compound & symmetry & system & method & result & measured \\
\hline
trigonal AsCuMg$_{4}$S$_{3}$ & No. 156 & - & HSE06 hybrid DFT & calculated direct band gap 1.19 eV; mass density 2.80 g/cm3 & - \\
LiTlHfTe3 & Cmcm & - & r2SCAN, of the electrons alone & refractive index n 3.423; refractive index anisotropy (Δn) 0.577 & - \\
LaN2 & I4/mmm & - & r2SCAN meta-GGA & magnetic moment 0.00 μB/atom & - \\
tetragonal KNaO & No. 129 & - & r2SCAN meta-GGA & pressure derivative of the average refractive index (dn/dP) -2.95 10⁻³ per GPa; maximum stress-optic constant C 5.79 per TPa; maximum acousto-optic figure of merit M$_{2}$ for longitudinal waves 1.09 10⁻¹⁵ s³/kg; max. Brillouin FOM (n⁷p²/ρv) 17.2 10⁻⁹ m² s/kg & - \\
β-NNbO & - & - & r2SCAN+D4 & magnetic moment 0.00 μB/atom & - \\
Li2ICl & P3m1 & - & HSE06 hybrid DFT & calculated direct band gap 5.01 eV & - \\
hexagonal Ir$_{3}$Tc & No. 194 & - & phonons alone in PBEsol, at 300 K & electronic mean free path ℓ at T = 300 K 5.6 nm & - \\
monoclinic Br$_{4}$PoZn$_{3}$ & No. 8 & - & r2SCAN+rVV10 & average volume per atom 29.6 Å³/atom & - \\
cubic HfRu$_{2}$Ti & No. 225 & - & r2SCAN meta-GGA & magnetic moment 0.00 μB/atom & - \\
rhombohedral STh$_{2}$ & No. 166 & - & r2SCAN meta-GGA & average volume per atom 28.4 Å³/atom & - \\
cubic BIr$_{3}$Sc & No. 221 & - & r2SCAN meta-GGA & calculated VBM–CBM gap 0.00 eV & - \\
hexagonal AuCs & No. 194 & - & r2SCAN meta-GGA & heat of formation -0.36 eV atom⁻¹ & - \\
cubic CdPt$_{2}$Y & No. 225 & - & r2SCAN, from the optical spectrum & free-carrier plasma energy 6.66 eV & - \\
orthorhombic Be$_{2}$CoNi & No. 26 & - & r2SCAN meta-GGA & calculated VBM–CBM gap 0.00 eV & - \\
hexagonal Bi$_{2}$K$_{3}$Y & No. 186 & - & r2SCAN+rVV10 & magnetic moment 0.00 μB/atom & - \\
rhombohedral Ba$_{2}$O$_{6}$SnTh & No. 148 & - & DD-r2SCANH with spin-orbit coupling & calculated VBM–CBM gap 6.54 eV & - \\
KMgRhF6 & F-43m & no spin & rev-vdW-DF2 & average volume per atom 14.1 Å³/atom & - \\
rhombohedral CsF$_{3}$Pb & - & - & DD-RSH-CAM with spin-orbit coupling & calculated VBM–CBM gap 5.75 eV & - \\
cubic Ag$_{2}$LiMg & No. 225 & - & r2SCAN meta-GGA & heat of formation -0.18 eV atom⁻¹ & - \\
cubic AlNbO$_{6}$Sr$_{2}$ & No. 225 & - & r2SCAN meta-GGA & average volume per atom 11.8 Å³/atom & - \\
orthorhombic Ag$_{2}$Na$_{4}$Se$_{3}$ & No. 44 & temperature: 300 & PET-MAD, anharmonic (SCPH), static frequency at 300 K, on a structure that the potential relaxed and DFT didn't & static-limit frequency of the softest q = 0 optical phonon at 300 K from SCPH with a machine-learned force field 23 cm^-1 & - \\
hexagonal AgAl$_{3}$Mg$_{3}$Si$_{2}$ & No. 189 & - & DFT (PBEsol) & ω$_{log}$ 20.7 meV; London penetration depth λ$_{L}$ in the clean limit 48 nm; ξ$_{clean}$ 2707 nm; λ × mean-squared phonon energy 267 meV² & - \\
rhombohedral LiNbSTe & No. 160 & - & HSE06 hybrid DFT & calculated VBM–CBM gap 0.90 eV & - \\
δ-MoN & No. 186 & - & r2SCAN meta-GGA & mass density 9.05 g/cm3; formation energy with respect to competing phases 37 meV atom⁻¹; DOS at E$_{F}$ 0.35 per eV per atom & MoN (hexagonal): density = 9.2 g/cm³ (298 K) \\
Li3PdGa & R3m & - & DFT (PBEsol) & heat of formation -0.43 eV atom⁻¹ & - \\
tetragonal AsLiMn & No. 129 & - & r2SCAN+rVV10, averaged at 300 K & avg. m$_{h}$* 0.94 m_0 & - \\
trigonal F$_{6}$SnTl$_{2}$ & No. 164 & - & r2SCAN+rVV10 & highest Γ-point phonon frequency without LO–TO splitting 558 cm^-1; frequency of the most intense Raman mode in the 120–400 cm⁻¹ range 214 cm^-1; Raman scattering efficiency of the strongest peak in the 120–400 cm⁻¹ range 24.6 10⁻⁹ per cm and steradian; total Raman scattering efficiency in the 120–400 cm⁻¹ range (excluding LO modes) 27.0 10⁻⁹ per cm and steradian; contribution of the strongest Raman mode between 120 and 400 cm⁻¹ to the total peak area above 50 cm⁻¹ (without longitudinal optical modes) 12 % & - \\
tetragonal As$_{2}$BaGe$_{2}$ & No. 105 & - & r2SCAN+rVV10 & mass density 5.43 g/cm3; formation energy with respect to competing phases -18 meV atom⁻¹; energy of cohesion 3.93 eV atom⁻¹ & density = 5.37 g/cm³ (single crystal, measured density) \\
orthorhombic AgFO$_{2}$Ti & No. 46 & - & DD-r2SCANH with spin-orbit coupling & calculated VBM–CBM gap 3.37 eV & - \\
Mo2Al3B10 & P6/mmm & - & r2SCAN meta-GGA & ω$_{log}$ (r2SCAN) 27.4 meV; intrinsic London penetration depth calculated with r²SCAN 55 nm; r2SCAN superconducting coherence length in the clean limit 38 nm; superconducting gap variation over the Fermi surface (r2SCAN) 58 %; electron–phonon coupling constant times mean square phonon energy in r2SCAN 1459 meV² & - \\
tetragonal Hf$_{5}$Te$_{4}$ & No. 87 & - & r2SCAN meta-GGA & mass density 10.69 g/cm3; formation energy with respect to competing phases 27 meV atom⁻¹; energy of cohesion 5.26 eV atom⁻¹; DOS at E$_{F}$ 0.58 per eV per atom & - \\
tetragonal NiPY & No. 109 & - & r2SCAN, from the optical spectrum & free-carrier plasma energy 3.62 eV & - \\